{"compound": "single N-for-O substitution in a low-density model of amorphous InGaZnO4 at 5.53 g/cm³", "system": "charge -1, as a nitride ion, with N bonded to Zn at 1.99 Å, In at 2.16 Å, In at 2.24 Å, In at 2.33 Å, In at 2.50 Å", "method": "r²SCAN", "remark": "a learned potential made the glass", "highest harmonic wavenumber of the defect's atoms, with the host held [cm-1]": 584, "Bader charge of that N [e]": -1.56}
{"compound": "gaseous SbF2", "system": "name: antimony difluoride", "method": "binary-encounter-Bethe (BEB) theory on Hartree-Fock orbitals with an ωB97M-V threshold", "remark": "not checked against measurements", "total electron-impact ionization cross section at 70 eV [Å²]": 5.42, "total electron-impact ionization cross section at 100 eV [Å²]": 5.50, "total electron-impact ionization cross section at 200 eV [Å²]": 4.68, "total electron-impact ionization cross section at 500 eV [Å²]": 2.93, "total electron-impact ionization cross section at 1000 eV [Å²]": 1.83}
{"compound": "the reaction EtCpH* → (EtCp)* + H* on Rh(111)", "system": "EtCpH: 1-ethylcyclopentadiene", "method": "harmonic transition-state theory on RPBE//rev-vdW-DF2", "log10 of the forward rate constant in s⁻¹ (200 °C)": 10.5, "log10 of the forward rate constant in s⁻¹ (300 °C)": 11.0, "log10 of the forward rate constant in s⁻¹ (400 °C)": 11.4, "log10 of the backward rate constant in s⁻¹ (300 °C, per site at unit coverages)": 5.2, "log10 of the reaction probability per collision from the gas (300 °C)": -3.5}
{"compound": "layered hexagonal (held flat) AlN with Er on 25% of the cation sites", "system": "stress-free, one quasi-random Al36Er12N48 cell", "method": "r2SCAN+rVV10", "effective coordination number of Al": 4.2, "mean bond length of Al [Å]": 1.963, "effective coordination number of Er": 4.8, "mean bond length of Er [Å]": 2.220, "effective coordination number of N": 4.0, "mean bond length of N [Å]": 2.001}
{"compound": "Mo(110), with half a layer of O in threefold hollows (2×1)", "system": "C atom (bonded to 3 H and Hf) of intact adsorbed HfCp2Me2, coverage 0.89 per nm²", "method": "RPBE ΔSCF on r2SCAN+rVV10 geometries", "remark": "not checked against measurements; at best metastable, as a reacted form is lower; the hole is probably overscreened in this small cell", "core-level C 1s binding-energy shift (relative to C bonded to 3 H and Hf in gaseous HfCp2Me2, after adding the adsorbate-free surface's work function) [eV]": 0.20}
{"compound": "surface of dried amorphous SiO2, with exposed Si atoms under strain and 1.4 free OH per square nanometre", "system": "C atom (in C4H13N2Si; bonded to 3 H and N; one of 4 alike) of reacted SiH(NMe2)3 (split into C4H13N2Si (on O) and C2H6N (on Si)), adsorbate coverage of 0.69 per nm²", "method": "PBEsol ΔSCF on r2SCAN+rVV10 geometries", "remark": "its lab check passed, but had no case like this; one small patch, and a learned potential made the glass; the surface is metastable, as it has a lower form; other products may be lower", "core-level C 1s binding energy (from the vacuum level of the adsorbate-free surface, calibrated to one measured line) [eV]": 291.27}
{"compound": "loss of a C atom from CCHCHCC* to the Al/Co-terminated CoAl(110) surface, leaving CHCHCC* + C*", "method": "rev-vdW-DF2", "remark": "not checked against measurements", "reaction energy (each species adsorbed separately) [eV]": 0.69}
{"compound": "Al(Me-amd)I adsorbed on Al/Ni-terminated NiAl(110)", "system": "Me-amd: N,N'-dimethylacetamidinate", "method": "rev-vdW-DF2", "shortest bond from adsorbate Al to surface Ni [Å]": 2.42, "shortest bond from adsorbate Al to surface Al [Å]": 2.79, "shortest bond from adsorbate N to surface Al [Å]": 2.23, "Al-N bond length within the adsorbate [Å]": 1.99, "longest C-N bond length within the adsorbate [Å]": 1.47, "Al-C bond length within the adsorbate [Å]": 2.44}